First-principles data

[HSE06-D3(BJ) on r²SCAN+rVV10 geometries] antiparallel two-layer stack whose upper MgCl₂ layer glides over the lower PtS₂ layer from AbC AcB to AbC BaC stacking order, stacking listed bottom to top, anions in uppercase, layers strained to a common in-plane lattice constant (remark: not checked against measurements): change in the electrostatic potential step (vacuum above minus below) = -34.0 mV, switchable 2D polarization (half the magnitude of the change in the vertical dipole per area) = 0.151 pC/m
[HSE06-D3(BJ) on r²SCAN+rVV10 geometries] MoSSe homobilayer with atomic sequence S-Mo-Se-Se-Mo-S from the bottom, on the sliding pathway from AbA BcB to AbA CaC, anion sites in capitals, lowest plane first, at a biaxial strain of +2% (remark: not checked against measurements): change in the electrostatic potential step (vacuum above minus below) = 82.7 mV, switchable 2D polarization (half the magnitude of the change in the vertical dipole per area) = 0.366 pC/m
[LDA] antiparallel bilayer of H-WTe2 on SnS2 sliding from AbC AcA to AbC BaB stacking, stacking listed bottom to top, anions in uppercase, layers strained to a common in-plane lattice constant (remark: not checked against measurements; rough, as the gap is nearly or fully closed): change in the electrostatic potential step (vacuum above minus below) = -33.4 mV, switchable 2D polarization (half the magnitude of the change in the vertical dipole per area) = 0.148 pC/m, sliding barrier (out of AbC AcA stacking) = 50.60 meV per unit cell, sliding barrier per area (out of AbC AcA stacking) = 4.663 meV/Å², sliding barrier (out of AbC BaB stacking) = 4.16 meV per unit cell, peak interlayer shear stress (out of AbC AcA stacking) = 878 MPa
[HSE06-D3(BJ) on r²SCAN+rVV10 geometries] antiparallel bilayer of GaSe-type AlSe on SnS2 sliding from AbC AccA to AbC BaaB stacking, stacking listed bottom to top, anions in uppercase, layers strained to a common in-plane lattice constant (remark: not checked against measurements): change in the electrostatic potential step (vacuum above minus below) = -31.5 mV, switchable 2D polarization (half the magnitude of the change in the vertical dipole per area) = 0.140 pC/m
[HSE06-D3(BJ) on r²SCAN+rVV10 geometries] PtSSe-on-PtS₂ bilayer, with the PtSSe layer ordered Se-Pt-S upward, going from AbC AcB to AbC BaC stacking by sliding, stacking listed bottom to top, anions in uppercase, layers strained to a common in-plane lattice constant (remark: not checked against measurements): change in the electrostatic potential step (vacuum above minus below) = -176.7 mV, switchable 2D polarization (half the magnitude of the change in the vertical dipole per area) = 0.782 pC/m
[r²SCAN+rVV10] a bilayer of GaSe-type Ga2SeTe (Te-Ga-Ga-Se from the bottom) on SnSe2 sliding from AbC AccA to AbC BaaB stacking, sites lettered from the bottom, anions in capitals, strained to a common lattice (remark: not checked against measurements; rough, as the gap is nearly or fully closed): change in the electrostatic potential step (vacuum above minus below) = 23.7 mV, switchable 2D polarization (half the magnitude of the change in the vertical dipole per area) = 0.105 pC/m, interlayer binding energy (in AbC AccA stacking) = 16.25 meV/Å², sliding barrier (out of AbC AccA stacking) = 24.45 meV per unit cell, sliding barrier per area (out of AbC AccA stacking) = 1.890 meV/Å², sliding barrier (out of AbC BaaB stacking) = 10.34 meV per unit cell